Calculations on thermal (plasma-free) ALD of Mo on Mo(110), MoO2Cl2 + O2 chemistry (doses: 10 Pa for 2 s then 100 Pa for 10 s, with 5 s purges) with a mean-field microkinetic model on RPBE//rev-vdW-DF2 (worse than guessing on published processes) (remark: this model missed its lab check; saturation is unsure, as dense layers rebuild the surface; no growth of Mo, with solid Mo4O11 favoured; that may be false, as this functional puts deposition too far uphill) yield a net Mo growth per cycle (100 °C) of 0.00 atoms/nm², a net Mo growth per cycle (200 °C) of 0.00 atoms/nm², a net Mo growth per cycle (300 °C) of 0.00 atoms/nm² and a net Mo growth per cycle (400 °C) of 0.00 atoms/nm².